Simulation summary

1. Al(110)/CaGa2As2(11-20): r2SCAN+rVV10 with HSE06 band edges (remark: this method failed a lab check: a barrier's change between two metals on one substrate) electron barrier 0.759 eV, hole barrier -0.356 eV
2. film of SrS(100) on Cu2O(111): r2SCAN+rVV10 work of separation 1.19 J/m², shortest distance across 2.20 Å, interface dipole -1.55 eV
3. Zn3P2(001)/tetragonal BaTiO3(100): r2SCAN+rVV10 with HSE06 band edges valence offset (film less substrate) 2.94 eV, conduction offset (film less substrate) 0.827 eV
4. film of ThNi2(0001) on CsPbF3(100): r2SCAN+rVV10 (remark: this method failed a lab check: work of separation) work of separation 2.05 J/m²
5. film of RbHoS2(10-14) on ZnSe(110): r2SCAN+rVV10 work of separation 0.581 J/m², shortest distance across 2.35 Å, interface dipole -1.51 eV
6. ZrSe3(001)/AlAs(100): r2SCAN+rVV10 with HSE06 band edges valence offset (film less substrate) -0.416 eV, conduction offset (film less substrate) -1.45 eV
7. film of SrGa2Te4(010) on Ca3GeO(110): r2SCAN+rVV10 work of separation 1.38 J/m², shortest distance across 2.98 Å, interface dipole 0.250 eV
8. Sn(100)/single-layer WSSe (S side down): r2SCAN+rVV10 with HSE06 band edges (remark: this method failed a lab check: a barrier's change between two contacts, against spectra) electron barrier 0.435 eV, hole barrier 1.49 eV
9. film of HfSe2(0001) on Ag3PS4(010): r2SCAN+rVV10 work of separation 0.282 J/m², shortest distance across 3.38 Å, interface dipole -0.273 eV
10. film of InGaSb2(100) [zincblende (110)] on BiOF(001): r2SCAN+rVV10 work of separation 0.351 J/m², shortest distance across 2.32 Å, interface dipole 0.449 eV
11. CaPdCu4 [P-6m2]: DFT (r2SCAN) shear modulus 45 GPa, Young's modulus 120 GPa
12. Si in Cu at 600 K: DFT (r2SCAN) free energy of segregation to grain boundaries -0.415 eV, segregation energy at the deepest site -0.515 eV, volume added per dissolved atom 0.768 Å³
13. ScSe(100)/BaO(100): r2SCAN+rVV10 with HSE06 band edges (remark: this method failed a lab check: a barrier's change between two metals on one substrate) electron barrier -0.0390 eV, hole barrier 3.27 eV
14. film of Sr4As2O(001) on rhombohedral InSe(0001): r2SCAN+rVV10 work of separation 0.419 J/m², shortest distance across 3.34 Å, interface dipole -0.981 eV
15. Pb(111)/single-layer MoSSe (Se side down): r2SCAN+rVV10 unrelaxed work of separation 0.413 J/m², spacing 3.38 Å, work function of the contact 3.87 eV, change of vacuum level on adding the sheet 1.12 eV
16. film of Ag(110) on In2Se3(10-10): r2SCAN+rVV10 (remark: this method failed a lab check: work of separation) work of separation 1.11 J/m²